Computed values

Q: What does MACE-MPA-0 (machine-learned potential) give for ordered RuGe₀.₂₅Si₀.₇₅ [#146]?
A: The GH is 107.3 GPa, the Young's modulus (Voigt–Reuss–Hill average) is 266.2 GPa, the c11 is 341.9 GPa, the c12 is 110.7 GPa, the c13 is 73.43 GPa and the c33 is 341.5 GPa.

Task: estimate the GGA-PBEsol result for Cd5ZnSe6 [R3].
Answer: mean atomic volume 27.2 Å³ per atom

Task: estimate the r²SCAN result for SiC [Pmm2] (+1.2% biaxial strain in the (010) plane).
Answer: near-Fermi-level density of states (DOS, window half-width ≈ 0.2 eV) 0.139 states/eV per atom and half-trace of the in-plane stress tensor (compression negative) 4.300 GPa

Q: What does rVV10 give for ScBaPI2 [P-6m2] (at 6 GPa)?
A: The mean atomic volume is 34.5 Å³ per atom.

Q: What does r²SCAN give for a 2D sheet of WSeTe?
A: The a-axis lattice constant is 3.433 Å, the lattice parameter b is 5.924 Å, the mean nearest-neighbour distance is 2.596 Å, the thickness t measured between outermost atomic centres is 3.750 Å, the shortest W nearest-neighbour distance is 2.532 Å and the longest W–X distance (X = first-shell neighbor) is 2.725 Å.

Q: What does GGA-PBEsol give for double perovskite Ba₂MgWO₆ (remark: without LO-TO splitting)?
A: The highest-frequency Γ mode without LO–TO splitting is 809 1/cm.
Experimentally, Ba2MgWO6 (Fm-3m) has a highest zone-centre phonon of 817 cm⁻¹ (ordered perovskite, nu1 mode of WO6 octahedron, Raman).

Q: What does PBE+D3(BJ) give for ordered GaSe₀.₇₅S₀.₂₅ [#156] (remark: doubtful)?
A: The mass density is 4.789 g/cm³.

Q: What does DFT-LDA give for ZrMoS₄ [#187]?
A: The enthalpy of formation is -1.21 eV per atom.